DFT results

compound, space group, theory, result
vanadium tungsten carbide (VW3C4), "Fmm2, No. 42", r²SCAN, mean nearest-neighbour (NN) distance of tungsten for a coordination number of 6 2.183 Å
Mg4O16TeW3, "C2, No. 5", HSE, mean nearest-neighbour (NN) distance of tungsten for a coordination number of 6 1.941 Å; mean nearest-neighbour (NN) distance of tellurium for a coordination number of 6 1.927 Å